[r2SCAN+D4] NOCl₂ in P2₁, #4: atomic volume = 22.1 A^3/atom